Simulation summary

V2P (Pnma) / derived from the RPA on formation and cohesion (on PBEsol's orbitals) / RPA formation energy per P atom -2.46 eV
chalcopyrite MgSiP2 (I-42d) / derived from the RPA on formation and cohesion (on PBEsol's orbitals) / RPA formation energy per P atom -1.05 eV